Calculated properties

* boron in the (001) face of silicon at +3 percent strain with the arsenic chemical potential set to Δμ = −0.1 eV: VASP (PBE) surface energy (E$_{surf}$) 0.519 J/m², critical Δμ for surface clearing -0.829 eV, mean value of the surface stress 1.67 N/m, chemical-potential margin to the nearest phase boundary 0.66 eV, seg. energy 0.188 eV